Relaxed structures from a DFT study of Pb on Ge's site at the perfect screw dislocation in Ge (Fd-3m)

They can include metastable forms and reference structures, such as a clean host or a free molecule. Learned potentials proposed many of the starting structures, and made any amorphous part.

The defect in the dipole's cell (Ge575Pb, charge -2), relaxed in r2SCAN:
576
Lattice="21.2816 -19.7002 2.0054 20.7081 19.7002 -2.014 0 0 16.0607" pbc="T T T"
Ge 30.173 10.258 -1
Ge 27.837 9.493 -0.768
Ge 13.869 6.901 -0.658
Ge 13.877 9.359 -0.723
Ge 25.522 6.2 -0.556
Ge 16.193 10.204 -0.581
Ge 23.177 10.291 -0.561
Ge 16.194 12.663 -0.552
Ge 25.491 13.599 -0.6
Ge 18.556 6.137 -0.485
Ge 20.87 6.984 -0.472
Ge 20.862 9.444 -0.516
Ge 23.173 12.752 -0.509
Ge 18.508 13.508 -0.468
Ge 18.587 3.68 -0.337
Ge 18.487 15.967 -0.329
Ge 20.79 16.825 -0.305
Ge 16.446 0.379 -0.034
Ge 40.811 0.404 0.009
Ge 20.719 19.28 -0.049
Ge 14.189 -0.475 0.052
Ge 5.84 0.484 0.102
Ge 30.074 0.548 0.311
Ge 25.704 -3.67 0.368
Ge 14.116 -2.938 0.367
Ge 5.711 2.93 0.38
Ge 36.066 3.619 0.397
Ge 28.003 -2.824 0.49
Ge 33.753 2.749 0.537
Ge 8.044 3.675 0.623
Ge 11.826 -6.293 0.744
Ge 11.838 -3.873 0.658
Ge 8.047 6.154 0.729
Ge 30.457 -6.973 0.856
Ge 31.35 6.976 0.888
Ge 10.362 9.423 1.004
Ge 31.357 9.434 0.957
Ge 9.473 -6.983 1.085
Ge 10.363 6.956 1.087
Ge 32.789 -6.21 1.2
Ge 32.855 -3.757 1.178
Ge 28.992 6.296 1.218
Ge 12.699 10.195 1.237
Ge 28.976 3.88 1.299
Ge 26.677 10.298 1.294
Ge 7.069 -2.763 1.441
Ge 12.754 2.798 1.404
Ge 15.054 6.103 1.399
Ge 17.367 9.4 1.444
Ge 24.352 9.477 1.43
Ge 26.679 12.766 1.354
Ge 15.02 13.479 1.445
Ge 22.044 6.169 1.543
Ge 17.373 6.941 1.495
Ge 24.357 7.017 1.463
Ge 19.684 10.245 1.491
Ge 19.675 12.703 1.534
Ge 21.988 13.55 1.523
Ge 4.758 -3.632 1.573
Ge 35.144 -2.951 1.561
Ge 26.704 2.928 1.595
Ge 15.072 3.643 1.556
Ge 10.754 -0.566 1.674
Ge 19.761 2.858 1.706
Ge 22.066 3.709 1.684
Ge 21.958 16.008 1.671
Ge 34.968 -0.504 1.878
Ge 26.631 0.464 1.91
Ge 17.54 -0.453 2.034
Ge 24.373 -0.395 1.991
Ge 2.292 0.443 1.994
Ge 12.971 0.371 1.968
Ge 19.84 0.404 1.981
Ge 37.291 0.367 1.993
Ge 6.968 -0.335 2.135
Ge 20.04 -16.842 2.275
Ge 22.342 -15.985 2.295
Ge 22.228 -3.697 2.291
Ge 17.591 -2.91 2.269
Ge 24.531 -2.843 2.329
Ge 22.315 -13.528 2.431
Ge 19.951 -7.001 2.432
Ge 22.264 -6.154 2.441
Ge 15.287 -3.756 2.376
Ge 37.254 2.822 2.353
Ge 4.542 3.748 2.392
Ge 17.652 -12.767 2.476
Ge 24.628 -12.688 2.51
Ge 17.645 -10.305 2.526
Ge 24.622 -10.232 2.538
Ge 19.961 -9.46 2.477
Ge 15.3 -6.212 2.519
Ge 15.332 -13.611 2.571
Ge 26.934 -6.943 2.606
Ge 29.144 -3.686 2.595
Ge 10.626 -2.895 2.603
Ge 12.983 -9.496 2.734
Ge 26.935 -9.394 2.677
Ge 12.988 -7.045 2.738
Ge 32.542 3.644 2.675
Ge 29.261 -6.14 2.79
Ge 9.2 3.011 2.757
Ge 32.542 6.111 2.817
Ge 9.102 0.601 3.05
Ge 30.071 0.652 2.975
Ge 30.176 10.271 3.021
Ge 33.985 -7.05 3.236
Ge 8.302 -6.122 3.162
Ge 30.177 3.056 3.232
Ge 11.55 6.114 3.165
Ge 8.319 -3.65 3.289
Pb 31.608 -2.808 3.328
Ge 11.55 3.645 3.316
Ge 27.844 7.027 3.297
Ge 13.869 9.396 3.299
Ge 27.845 9.487 3.281
Ge 13.875 6.931 3.363
Ge 16.194 10.212 3.435
Ge 25.487 13.586 3.402
Ge 18.549 6.129 3.527
Ge 25.523 6.205 3.467
Ge 20.864 6.977 3.539
Ge 20.859 9.437 3.496
Ge 23.174 10.282 3.453
Ge 16.189 12.669 3.466
Ge 23.171 12.742 3.502
Ge 18.502 13.517 3.55
Ge 36.287 -3.764 3.59
Ge 3.551 -2.832 3.64
Ge 16.265 2.817 3.622
Ge 25.538 3.748 3.599
Ge 38.594 -2.913 3.7
Ge 23.237 2.895 3.714
Ge 18.576 3.67 3.674
Ge 18.48 15.977 3.69
Ge 20.784 16.829 3.713
Ge 38.535 -0.454 3.942
Ge 27.954 -0.342 3.864
Ge 3.382 -0.387 3.992
Ge 21.003 -0.42 4.019
Ge 16.308 0.37 3.987
Ge 23.287 0.44 3.99
Ge 33.992 0.407 4.029
Ge 40.836 0.404 3.994
Ge 20.697 19.282 3.993
Ge 13.989 -0.492 4.1
Ge 5.637 0.47 4.083
Ge 23.521 -16.803 4.276
Ge 18.86 -16.032 4.316
Ge 18.76 -3.731 4.293
Ge 21.064 -2.875 4.269
Ge 21.145 -12.721 4.449
Ge 18.787 -6.188 4.433
Ge 25.714 -3.637 4.415
Ge 14.114 -2.939 4.381
Ge 5.709 2.93 4.396
Ge 36.082 3.665 4.425
Ge 18.83 -13.57 4.462
Ge 25.806 -13.496 4.522
Ge 21.137 -10.26 4.488
Ge 16.478 -9.488 4.549
Ge 23.455 -9.416 4.53
Ge 16.474 -7.029 4.514
Ge 23.448 -6.953 4.476
Ge 28.026 -2.782 4.515
Ge 31.739 -0.353 4.454
Ge 14.163 -12.786 4.628
Ge 25.767 -6.105 4.568
Ge 11.782 -3.686 4.635
Ge 33.774 2.824 4.587
Ge 28.129 -12.681 4.691
Ge 14.163 -10.331 4.691
Ge 28.13 -10.224 4.701
Ge 11.781 -6.165 4.745
Ge 7.988 3.863 4.678
Ge 8.002 6.282 4.759
Ge 30.464 -6.971 4.88
Ge 31.357 6.955 4.895
Ge 30.46 -9.435 4.956
Ge 10.367 9.431 5.019
Ge 31.354 9.42 4.968
Ge 9.467 -6.965 5.111
Ge 10.358 6.97 5.095
Ge 32.832 -6.315 5.247
Ge 29.039 6.162 5.258
Ge 12.703 10.192 5.292
Ge 26.66 10.322 5.307
Ge 32.917 -3.908 5.414
Ge 7.077 -2.804 5.421
Ge 12.764 2.758 5.449
Ge 29.035 3.686 5.375
Ge 15.053 6.087 5.411
Ge 24.346 9.475 5.446
Ge 26.662 12.778 5.372
Ge 17.372 6.935 5.51
Ge 24.349 7.016 5.479
Ge 17.368 9.397 5.458
Ge 19.687 10.243 5.504
Ge 19.681 12.704 5.545
Ge 15.024 13.478 5.472
Ge 21.996 13.554 5.535
Ge 4.763 -3.653 5.574
Ge 35.162 -2.946 5.63
Ge 26.706 2.925 5.614
Ge 15.08 3.62 5.574
Ge 22.035 6.172 5.557
Ge 9.069 0.555 5.692
Ge 19.754 2.858 5.717
Ge 22.059 3.714 5.695
Ge 21.969 16.015 5.681
Ge 35.192 -0.481 5.937
Ge 26.829 0.477 5.896
Ge 17.534 -0.458 5.999
Ge 6.854 -0.382 5.998
Ge 24.51 -0.387 6.004
Ge 19.816 0.403 5.968
Ge 37.447 0.378 6.016
Ge 12.855 0.326 6.13
Ge 2.289 0.441 6.062
Ge 20.047 -16.843 6.285
Ge 22.35 -15.991 6.306
Ge 22.232 -3.686 6.316
Ge 17.583 -2.912 6.275
Ge 22.326 -13.531 6.444
Ge 15.282 -3.762 6.395
Ge 24.537 -2.834 6.367
Ge 37.281 2.825 6.36
Ge 4.54 3.748 6.404
Ge 17.662 -12.746 6.495
Ge 24.64 -12.685 6.526
Ge 17.653 -10.29 6.543
Ge 19.968 -9.449 6.496
Ge 19.958 -6.991 6.452
Ge 15.299 -6.218 6.527
Ge 22.272 -6.145 6.459
Ge 15.347 -13.58 6.599
Ge 24.632 -10.227 6.552
Ge 26.95 -6.944 6.616
Ge 29.28 -3.656 6.647
Ge 9.199 2.88 6.623
Ge 12.977 -9.496 6.718
Ge 26.958 -9.411 6.684
Ge 12.978 -7.037 6.702
Ge 32.512 3.642 6.72
Ge 29.275 -6.125 6.815
Ge 10.626 -3.021 6.766
Ge 32.523 6.113 6.844
Ge 31.738 -0.595 7.028
Ge 30.173 10.257 7.031
Ge 10.726 -0.612 7.06
Ge 8.282 -6.119 7.186
Ge 11.53 6.106 7.172
Ge 33.987 -7.056 7.312
Ge 8.28 -3.652 7.335
Ge 31.631 -3.021 7.25
Ge 11.51 3.634 7.298
Ge 27.832 7.04 7.263
Ge 13.882 9.346 7.312
Ge 27.838 9.489 7.266
Ge 30.201 2.888 7.401
Ge 13.872 6.892 7.375
Ge 25.492 13.598 7.429
Ge 18.557 6.136 7.544
Ge 25.522 6.198 7.475
Ge 20.863 9.443 7.514
Ge 16.196 10.201 7.451
Ge 23.178 10.29 7.469
Ge 16.197 12.66 7.481
Ge 23.174 12.751 7.52
Ge 36.321 -3.765 7.622
Ge 3.573 -2.835 7.645
Ge 16.283 2.823 7.647
Ge 25.532 3.741 7.618
Ge 20.87 6.983 7.557
Ge 18.511 13.507 7.564
Ge 38.613 -2.91 7.738
Ge 23.227 2.895 7.721
Ge 18.587 3.679 7.693
Ge 18.5 15.966 7.709
Ge 20.799 16.826 7.728
Ge 33.88 0.334 7.897
Ge 38.54 -0.455 8.011
Ge 3.524 -0.386 8.014
Ge 20.978 -0.42 8.008
Ge 27.854 -0.384 8.026
Ge 16.446 0.377 7.996
Ge 23.278 0.438 7.956
Ge 40.82 0.408 8.039
Ge 20.724 19.281 7.982
Ge 14.188 -0.476 8.081
Ge 5.839 0.484 8.132
Ge 23.515 -16.801 8.302
Ge 18.876 -16.019 8.33
Ge 18.748 -3.725 8.307
Ge 21.051 -2.874 8.284
Ge 18.778 -6.185 8.447
Ge 25.75 -3.659 8.421
Ge 14.113 -2.939 8.396
Ge 30.061 0.567 8.356
Ge 5.711 2.929 8.409
Ge 36.075 3.627 8.429
Ge 18.841 -13.562 8.474
Ge 25.81 -13.495 8.546
Ge 21.153 -12.717 8.46
Ge 21.142 -10.259 8.501
Ge 23.459 -9.416 8.544
Ge 16.464 -7.03 8.532
Ge 23.45 -6.957 8.491
Ge 14.147 -12.773 8.648
Ge 16.472 -9.489 8.566
Ge 25.77 -6.121 8.582
Ge 28.071 -2.813 8.562
Ge 33.763 2.761 8.572
Ge 14.145 -10.306 8.707
Ge 28.128 -10.205 8.747
Ge 11.836 -3.874 8.688
Ge 8.043 3.675 8.652
Ge 28.124 -12.659 8.758
Ge 11.825 -6.294 8.774
Ge 8.047 6.153 8.758
Ge 30.466 -6.966 8.892
Ge 31.351 6.974 8.92
Ge 30.466 -9.433 8.975
Ge 10.364 9.419 9.032
Ge 31.357 9.433 8.989
Ge 9.472 -6.984 9.115
Ge 10.364 6.953 9.116
Ge 32.782 -6.164 9.254
Ge 28.984 3.866 9.344
Ge 28.995 6.285 9.257
Ge 12.702 10.188 9.263
Ge 26.677 10.298 9.325
Ge 32.788 -3.68 9.371
Ge 12.753 2.796 9.435
Ge 15.058 6.094 9.429
Ge 26.678 12.766 9.384
Ge 7.07 -2.763 9.47
Ge 17.375 6.938 9.525
Ge 24.357 7.016 9.493
Ge 17.371 9.397 9.474
Ge 24.352 9.476 9.46
Ge 19.686 10.243 9.521
Ge 15.02 13.478 9.474
Ge 4.76 -3.633 9.602
Ge 35.125 -2.944 9.618
Ge 26.706 2.925 9.627
Ge 15.073 3.636 9.586
Ge 22.043 6.169 9.574
Ge 19.679 12.701 9.564
Ge 21.991 13.55 9.553
Ge 10.753 -0.568 9.704
Ge 19.76 2.858 9.736
Ge 22.065 3.71 9.714
Ge 21.968 16.007 9.701
Ge 35.004 -0.5 9.917
Ge 26.631 0.461 9.94
Ge 24.373 -0.395 10.022
Ge 2.296 0.444 10.024
Ge 12.97 0.37 9.998
Ge 19.839 0.404 10.011
Ge 37.314 0.374 10.024
Ge 17.538 -0.453 10.065
Ge 6.968 -0.335 10.165
Ge 20.044 -16.838 10.306
Ge 22.346 -15.98 10.326
Ge 22.233 -3.697 10.321
Ge 17.585 -2.91 10.299
Ge 15.282 -3.756 10.406
Ge 24.539 -2.843 10.359
Ge 37.258 2.825 10.385
Ge 4.543 3.748 10.422
Ge 22.321 -13.522 10.462
Ge 17.656 -12.763 10.507
Ge 24.635 -12.679 10.541
Ge 19.964 -9.458 10.507
Ge 19.952 -6.999 10.462
Ge 15.298 -6.212 10.55
Ge 22.266 -6.153 10.471
Ge 15.337 -13.606 10.602
Ge 17.648 -10.303 10.556
Ge 24.634 -10.219 10.568
Ge 26.956 -6.917 10.639
Ge 10.625 -2.896 10.634
Ge 26.95 -9.375 10.707
Ge 29.314 -3.647 10.7
Ge 32.544 3.643 10.705
Ge 12.983 -9.497 10.766
Ge 12.986 -7.046 10.769
Ge 29.295 -6.12 10.834
Ge 9.199 3.01 10.786
Ge 32.541 6.109 10.85
Ge 30.088 0.609 10.981
Ge 9.101 0.601 11.079
Ge 30.175 10.27 11.052
Ge 8.302 -6.122 11.192
Ge 11.55 6.112 11.195
Ge 33.987 -7.058 11.258
Ge 8.319 -3.65 11.319
Ge 30.194 3.018 11.272
Ge 11.55 3.643 11.346
Ge 27.843 7.026 11.328
Ge 13.875 9.384 11.32
Ge 27.845 9.487 11.312
Ge 31.625 -2.887 11.382
Ge 13.877 6.922 11.39
Ge 25.488 13.588 11.432
Ge 25.523 6.204 11.498
Ge 20.859 9.436 11.527
Ge 16.197 10.209 11.463
Ge 23.175 10.282 11.483
Ge 16.191 12.666 11.492
Ge 23.172 12.742 11.533
Ge 36.296 -3.763 11.621
Ge 25.538 3.747 11.629
Ge 18.549 6.129 11.558
Ge 20.864 6.977 11.569
Ge 18.505 13.515 11.578
Ge 38.602 -2.914 11.731
Ge 3.558 -2.831 11.67
Ge 16.265 2.816 11.654
Ge 23.235 2.895 11.744
Ge 18.575 3.669 11.705
Ge 18.494 15.975 11.715
Ge 20.793 16.829 11.741
Ge 27.96 -0.339 11.894
Ge 38.545 -0.455 11.974
Ge 3.383 -0.387 12.023
Ge 21.002 -0.42 12.049
Ge 16.307 0.37 12.019
Ge 23.285 0.441 12.019
Ge 33.973 0.368 12.04
Ge 40.843 0.404 12.027
Ge 20.699 19.281 12.026
Ge 13.988 -0.492 12.131
Ge 5.638 0.47 12.114
Ge 23.522 -16.802 12.306
Ge 18.864 -16.028 12.348
Ge 18.755 -3.731 12.32
Ge 21.058 -2.876 12.292
Ge 31.753 -0.566 12.332
Ge 25.738 -3.64 12.432
Ge 14.112 -2.939 12.413
Ge 5.709 2.93 12.426
Ge 18.832 -13.568 12.493
Ge 21.147 -12.719 12.48
Ge 21.138 -10.259 12.518
Ge 16.472 -7.03 12.545
Ge 23.45 -6.953 12.504
Ge 18.785 -6.189 12.462
Ge 28.055 -2.776 12.549
Ge 36.064 3.64 12.456
Ge 25.807 -13.496 12.552
Ge 16.477 -9.49 12.58
Ge 23.457 -9.415 12.56
Ge 25.769 -6.107 12.598
Ge 33.749 2.791 12.617
Ge 14.162 -12.788 12.659
Ge 28.129 -12.683 12.721
Ge 14.162 -10.333 12.723
Ge 28.13 -10.226 12.731
Ge 11.781 -3.685 12.666
Ge 7.987 3.862 12.707
Ge 11.78 -6.165 12.777
Ge 8.002 6.281 12.789
Ge 30.468 -6.987 12.91
Ge 31.356 6.955 12.925
Ge 30.46 -9.447 12.987
Ge 10.366 9.426 13.049
Ge 31.354 9.419 12.998
Ge 9.466 -6.965 13.141
Ge 10.358 6.967 13.125
Ge 32.825 -6.302 13.249
Ge 32.845 -3.881 13.302
Ge 29.039 6.156 13.286
Ge 12.703 10.189 13.301
Ge 26.658 10.326 13.336
Ge 29.037 3.676 13.4
Ge 15.053 6.088 13.442
Ge 26.661 12.78 13.403
Ge 7.079 -2.803 13.453
Ge 12.765 2.759 13.48
Ge 17.372 6.935 13.541
Ge 24.348 7.016 13.509
Ge 17.368 9.397 13.488
Ge 24.346 9.476 13.476
Ge 19.686 10.243 13.534
Ge 15.024 13.476 13.495
Ge 4.765 -3.652 13.606
Ge 35.123 -2.949 13.627
Ge 26.705 2.926 13.643
Ge 15.08 3.622 13.606
Ge 22.035 6.173 13.587
Ge 19.681 12.704 13.575
Ge 21.996 13.554 13.566
Ge 9.07 0.556 13.723
Ge 19.753 2.859 13.747
Ge 22.058 3.714 13.725
Ge 21.969 16.015 13.713
Ge 26.829 0.478 13.925
Ge 17.534 -0.457 14.03
Ge 35.188 -0.49 13.953
Ge 6.854 -0.381 14.03
Ge 24.509 -0.387 14.031
Ge 19.816 0.403 13.999
Ge 37.443 0.371 14.042
Ge 2.29 0.44 14.094
Ge 12.855 0.327 14.162
Ge 20.048 -16.843 14.316
Ge 22.351 -15.992 14.337
Ge 22.227 -3.689 14.332
Ge 17.583 -2.912 14.305
Ge 15.281 -3.762 14.425
Ge 24.53 -2.837 14.372
Ge 37.275 2.818 14.391
Ge 4.54 3.746 14.434
Ge 22.325 -13.532 14.475
Ge 17.654 -12.757 14.525
Ge 19.963 -9.454 14.525
Ge 19.954 -6.995 14.48
Ge 22.268 -6.149 14.486
Ge 15.336 -13.598 14.629
Ge 24.639 -12.687 14.556
Ge 17.648 -10.298 14.573
Ge 24.63 -10.231 14.583
Ge 26.945 -6.952 14.646
Ge 15.299 -6.218 14.557
Ge 12.976 -9.497 14.749
Ge 26.955 -9.417 14.715
Ge 12.978 -7.037 14.733
Ge 29.265 -3.668 14.676
Ge 9.2 2.881 14.653
Ge 32.503 3.637 14.749
Ge 29.27 -6.136 14.838
Ge 10.627 -3.02 14.797
Ge 32.52 6.11 14.874
Ge 31.723 -0.615 14.979
Ge 10.726 -0.611 15.091
Ge 8.282 -6.118 15.217
Ge 31.624 -3.033 15.203
Ge 11.53 6.107 15.203
Ge 33.99 -7.062 15.311
Ge 11.51 3.635 15.329
Ge 27.83 7.044 15.286
Ge 8.28 -3.651 15.366
Ge 30.196 2.879 15.432
Ge 36.316 -3.766 15.618
Ge 25.531 3.743 15.647
Ge 38.61 -2.912 15.746
Ge 3.573 -2.835 15.677
Ge 16.283 2.825 15.679
Ge 23.227 2.895 15.75
Ge 33.855 0.32 15.899
Ge 38.53 -0.459 16.041
Ge 3.524 -0.386 16.045
Ge 20.979 -0.42 16.037
Ge 23.279 0.438 15.985
Ge 27.85 -0.381 16.056
Ge 23.515 -16.802 16.332
Ge 18.751 -3.726 16.335
Ge 21.056 -2.875 16.309
Ge 18.87 -16.025 16.359
Ge 18.836 -13.567 16.504
Ge 21.149 -12.722 16.49
Ge 21.137 -10.264 16.53
Ge 23.441 -6.964 16.519
Ge 18.778 -6.186 16.477
Ge 25.808 -13.497 16.576
Ge 16.471 -9.491 16.596
Ge 23.453 -9.422 16.573
Ge 16.464 -7.031 16.562
Ge 25.758 -6.13 16.608
Ge 14.144 -12.778 16.678
Ge 14.144 -10.309 16.736
Ge 28.123 -12.663 16.788
Ge 28.124 -10.211 16.778
Ge 30.462 -9.438 17.005
